DFT results

Formula  Space group  Functional  log-log slope of magnetic moment versus volume  Hydrostatic bulk modulus [GPa]
Ba2Rh4SnSb3  P-4m2  DFT-r2SCAN  2.29  94.1
Ni₅AlSe₂  I4/mmm  r²SCAN+rVV10  2.35  51.7
Y₂FeIr₄Ge₃  P4̄m2  DFT-r2SCAN  0.76  174
FeNbO₃F  P2₁/m  r²SCAN+U  0.03  115
Sr₃Fe₂PdO₉  P3̄m1  r²SCAN+U  0.45  158
ordered Hf₀.₅Ti₀.₅Zn₂  Pmmm  DFT-r2SCAN  2.56  114
La₁₂Fe₆Sn  Im3̄  DFT-r2SCAN  0.81  36.9
LaFe2Ga  Pmma  DFT-r2SCAN  0.67  74.2